First-principles data

PET-MAD-S 1.6 (machine-learned potential) gives BaPdAg2In4 [R-3m, no. 166] a shear modulus (Hill average) of 19.55 GPa, a Young's modulus (Hill average) of 52.25 GPa, an elastic constant C11 of 102.0 GPa, an elastic constant C12 of 48.69 GPa, an elastic constant C13 of 31.56 GPa and an elastic constant C33 of 67.61 GPa.

PET-OMat-S+D3(BJ) (machine-learned potential) predicts that a neutral Zn interstitial in HgZn4S5 [I-4] (40-atom cell, from the pure elements) has a formation energy of 2.30 eV.